Computed values

| compound | space group | method | remark | net moment [μB/atom] |
|---|---|---|---|---|
| BeNF7 | Cmc21 | optB86b-vdW | - | 0.0 |
| K2Cd3Tl | No. 212 | r2SCAN | - | 0.0 |
| CaB2 | P6/mmm | r2SCAN | - | 0.0 |
| LaRuH5 | No. 71 | r2SCAN | - | 0.0 |
| KBa3Bi4O12 | No. 229 | r2SCAN | - | 0.0 |
| KRhO2 | No. 166 | r2SCANh | - | 0.0 |
| BaRh2H7 | No. 65 | r2SCAN | - | 0.0 |
| Sr2Ca3Ge3 | No. 69 | r2SCAN | - | 0.0 |
| CoMnO4 | No. 65 | r2SCAN | the magnetic order is undecided | 0.0 |
| NaBeBO3 | No. 12 | r2SCAN+rVV10 | - | 0.0 |
| AcSbTe3Se | No. 99 | r2SCAN+rVV10 | - | 0.0 |
| NaInS2 | No. 166 | HSE06 | - | 0.0 |